Computed values

DFT-r2SCAN gives ordered GeSe0.75S0.25 (Pmn2_1) an electron mass (along c) of 0.32 m_e, an electron mass (along a) of 0.45 m_e and an electron mass (along b) of 0.81 m_e.
r2SCAN+rVV10 gives Ba4OI6 (P6_3mc) an electron mass (in the ab plane) of 2.3 m_e and an electron mass (along c) of 1.7 m_e.
DFT-r2SCAN predicts that Ba2CdPuO6 (P2_1/c) has an electron mass (at 14° from the normal to the ab plane) of 28 m_e, an electron mass (along b) of 46 m_e and an electron mass (at 14° from a) of 47 m_e.
DFT-r2SCAN predicts that RbNaOsO4 (I-4) has an electron mass (in the ab plane) of 3.5 m_e and an electron mass (along c) of 5.8 m_e.
r2SCAN+rVV10 gives C6H10N4O6 (C2/c) an electron mass (at 2° from c) of 11 m_e, an electron mass (along b) of 26 m_e and an electron mass (at 2° from the normal to the bc plane) of 44 m_e.
r2SCAN+rVV10 predicts that CrSeBr (Pmmn) has an electron mass (along b) of 0.22 m_e, an electron mass (along a) of 6.0 m_e and an electron mass (along c) of 12 m_e.
r2SCAN+U+rVV10 gives RbVBr3 (P-3c1) an electron mass (in the ab plane) of 22 m_e and an electron mass (along c) of 15 m_e.
r2SCAN+U gives K2CoCr4O14·2H2O (P-1) an electron mass (at 13° from [1−10]) of 5.3 m_e and an electron mass (at 5° from [110]) of 7.1 m_e.
DFT-r2SCAN gives CsBi(SO4)2 (R-3) an electron mass (in the ab plane) of 0.98 m_e and an electron mass (along c) of 2.0 m_e.
DFT-r2SCAN gives BaGe(BO3)2 (R-3) an electron mass (in the ab plane) of 0.87 m_e and an electron mass (along c) of 6.5 m_e.
r2SCAN+rVV10 gives Y2In2SeS3 (P3m1) an electron mass (in the ab plane) of 0.45 m_e and an electron mass (along c) of 0.63 m_e.
DFT-r2SCAN predicts that wadeite-type Rb2HfSi3O9 has an electron mass (in the ab plane) of 0.48 m_e and an electron mass (along c) of 0.43 m_e.